DFT results

Q: What does WC give for BaSrTaNbO6 [F-43m] (remark: doubtful: it includes the strain energy of another functional's geometry)?
A: The formation energy referenced to the Fm-3m phases of Ba2TaNbO6 and Sr2TaNbO6 is 2.966 meV/atom.